Formula; Space group; Method; Remark; Result
Rb₂NaNp₃O₁₂; R3̄m, no. 166; DFT (r2SCAN); -; "4p-projected electron count per Rb site in the occupied bands 6.0; VBM-referenced center of mass of the occupied Rb 4p partial DOS -9.61 eV; 6d-projected electron count per Np site in the occupied bands 1.7; VBM-referenced center of mass of the occupied Np 6d partial DOS -3.54 eV; 5f-projected electron count per Np site in the occupied bands 3.5; VBM-referenced center of mass of the occupied Np 5f partial DOS -2.22 eV"
Sc₃HfAl₈; R3m, no. 160; DFT (r2SCAN); metallic, and in good metals electrons carry most of the heat; "K/G 1.17; longitudinal speed of sound 7.30 km/s; vt 4.61 km/s; mean sound velocity vm 5.07 km/s; characteristic Debye temperature Θ 579 K; minimal lattice thermal conductivity (k_min) 1.4 W/mK"
La₂Ni₂In; Cmmm, no. 65; DFT (r2SCAN); -; "spectral extent of optical hyperbolicity 0.00 eV; avg. Im ε_inter for λ from 800 to 2500 nm 37"
Sr₂Rh₄SnGe₃; P4̄m2, no. 115; DFT (r2SCAN); -; "absorption cross section per unit volume of a small sphere in water from 400 to 700 nm 25 μm²/μm³; absorption cross section per unit volume of a small sphere in water from 700 to 1350 nm 5.5 μm²/μm³"
Y₂FeIn; P4/mmm, no. 123; DFT (r2SCAN); -; "L* value 75; a* coordinate in CIELAB color space -2; CIELAB b* -3; C* 3"
Gd₇O₁₂; R3̄, no. 148; DFT (r2SCAN); -; "magnetic polarization J 1.92 T; P(EF) 100 %"
SbBrF₈; Pcca, no. 54; r²SCAN+rVV10; -; "modulus of the bromine nuclear quadrupole coupling e²Qq/h 1226 MHz; highest NQR transition frequency for Br 615 MHz"
Pd5Au2Zn; I4/mmm; DFT (r2SCAN); -; "Im ε_inter at ħω = 3 eV 11; Im ε_inter at ħω = 5 eV 5.2"
Ti₂SnP; R3m, no. 160; DFT (r2SCAN); -; ΔEf -0.81 eV per atom
CsKCdBr₄; P2₁/m, no. 11; r²SCAN+rVV10; -; "b-axis electron effective mass 0.42 m₀; electron m* at 8° relative to the a–b plane normal 0.45 m₀; electron effective mass at 8° from the a axis 0.49 m₀"
C12H22N2O2S2; P-1; r²SCAN+rVV10; -; "C–H nearest-neighbor distance 1.09 Å; C–O nearest-neighbor distance 1.24 Å; C–N nearest-neighbor distance 1.36 Å; C–S nearest-neighbor distance 1.81 Å"
Ta2Fe3Ga; P63/mmc; DFT (r2SCAN); -; "shear modulus 106 GPa; modulus of elasticity 267 GPa; negative ratio of transverse to axial strain 0.26; density 12.1 g/cm^3; bulk modulus 188 GPa; universal elastic anisotropy index 0.45"
C₁₂H₁₈Fe₃N₄O₁₈; P1̄, no. 2; r²SCAN+U+rVV10; -; "electron DOS effective mass 4.3 m₀; effective density of states in the conduction band at 300 K 2.2e+20 cm⁻³; separation between the lowest conduction band and the next one of the same spin 0.16 eV; energy distance to the bottom of the conduction band of opposite spin 0.01 eV; hole effective mass mh* 6.8 m₀; density of states effective mass of holes 11 m₀"
ZrFeZn₄; F4̄3m, no. 216; DFT (r2SCAN); -; "mean Zr Bader volume 15.0 Å^3; mean Fe Bader volume 15.7 Å^3; mean Zn Bader volume 14.4 Å^3"
LaWGe3; P63/mmc; DFT (r2SCAN); -; ΔEf -0.40 eV per atom
SrMoAsO₆; P312, no. 149; r²SCAN+U; -; "main component Vzz of the EFG tensor at Sr -2.47 ×10²¹ V/m²; (Vxx − Vyy)/Vzz at the Sr site 0.00; modulus of the strontium nuclear quadrupole coupling e²Qq/h 18.2 MHz; highest NQR transition frequency for Sr 3.04 MHz; main component Vzz of the EFG tensor at Mo -12.9 ×10²¹ V/m²; (Vxx − Vyy)/Vzz at the Mo site 0.06"